First-principles data

A V_O center in rhombohedral B₆Ba₆O₁₈SrZr (space group No. 148) (crystallographic site 18f, atomic coordinates (0.01, 0.26, 0.2)) was studied in r²SCAN with HSE06 band edges, where its number of unpaired electrons in the +2 charge state equals 0.00, its number of unpaired electrons in the 0 charge state equals 0.00 and its number of unpaired electrons in the -1 charge state equals 1.

A Cd_Sn center in chalcopyrite cadmium tin diphosphide (space group No. 122) was studied in r²SCAN+rVV10 with HSE06 band edges, where its number of unpaired electrons in the 0 charge state equals 0.00, its number of unpaired electrons in the -1 charge state equals 1 and its number of unpaired electrons in the -2 charge state equals 0.00.